Computed values

Within r2SCAN meta-GGA, SnGeSeTe in Pmc21 is found to have a directional harmonic mean hole mass ⟨1/mh*⟩⁻¹ of 0.310 m0.
Within rev-vdW-DF2, monoclinic Sn2Ge2SSe3 in Pm (2 + 2 superlattice) is found to have a directional harmonic mean hole mass ⟨1/mh*⟩⁻¹ of 0.299 m0.
HgPbMg2Se4 in P3m1 (2 + 2 superlattice) was studied in DFT (PBEsol) (remark: doubtful), where its directional harmonic mean hole mass ⟨1/mh*⟩⁻¹ equals 0.258 m0.
Within DFT-LDA, ZnInPS in R3m is found to have a directional harmonic mean hole mass ⟨1/mh*⟩⁻¹ of 0.182 m0.
Within DFT (PBE), tetragonal Zr2SiGeO8 in I-4 (remark: doubtful) is found to have a directional harmonic mean hole mass ⟨1/mh*⟩⁻¹ of 1.508 m0.
Within GLLB-SC, Cd3STe2 in Imm2 is found to have a directional harmonic mean hole mass ⟨1/mh*⟩⁻¹ of 0.233 m0.
Within DFT (PBE), monoclinic SiGeN2O in Cm (2 + 2 superlattice) is found to have a directional harmonic mean hole mass ⟨1/mh*⟩⁻¹ of 2.849 m0.
Within r2SCAN meta-GGA, InGaAl2P4 in P-4m2 (1 + 1 superlattice) is found to have a directional harmonic mean hole mass ⟨1/mh*⟩⁻¹ of 0.287 m0.
Zn2STe in P-4m2 was studied in DFT (PBEsol), where its directional harmonic mean hole mass ⟨1/mh*⟩⁻¹ equals 0.231 m0.
monoclinic SnGeSeS in Pm (2 + 2 superlattice) was studied in DFT-LDA, where its directional harmonic mean hole mass ⟨1/mh*⟩⁻¹ equals 0.330 m0.
Within PBE+D3(BJ), orthorhombic Al2SbAs in Pmc2_1 (1 + 1 superlattice) is found to have a directional harmonic mean hole mass ⟨1/mh*⟩⁻¹ of 0.252 m0.
trigonal AlGaN2 in P-3m1 (2 + 2 superlattice) was studied in DFT (PBE), where its directional harmonic mean hole mass ⟨1/mh*⟩⁻¹ equals 0.630 m0.